DFT results

Calculations on a free-standing (011) slab of polar orthorhombic (Pca21) HfO2 with 8 cation layers (polar axis ∥ c, 1×2 cell (74 Å²), OH⁻ adsorption on the (+) face and H⁺ adsorption on the (−) face, 1 each per cell) with one-shot HSE06 on r2SCAN+rVV10 orbitals and geometries (remark: not checked against measurements; sensitive to the arrangement of H; the k-mesh can miss a band edge) yield an ionisation energy (polarization's positive face) of 6.13 eV, an ionisation energy (polarization's negative face) of 6.65 eV, an electron affinity (polarization's positive face) of 2.00 eV, an electron affinity (polarization's negative face) of 2.52 eV and a calculated band gap (counting any surface states) of 4.1 eV. With HSE06 on r2SCAN+rVV10 geometries, we obtain for a free-standing (101) slab of polar orthorhombic (Pca21) ZrO2 with 8 cation layers (polar direction c, strained +3% along both in-plane directions, compensating ions added per 39 Å² cell: 1 OH⁻ on the positive side, 1 H⁺ on the negative side) (remark: this method missed its lab check; sensitive to the arrangement of H; the k-mesh can miss a band edge) an ionisation energy (from the bulk band edge, polarization's positive face) of 8.27 eV and an ionisation energy (from the bulk band edge, polarization's negative face) of 6.49 eV.